First-principles data

[DFT-LDA] ZnAl2S4 (zinc aluminum sulfide), atomically thin sheet (remark: doubtful): work function = 3.6 eV
[r2SCAN meta-GGA] C, atomically thin sheet (remark: doubtful): work function = 4.3 eV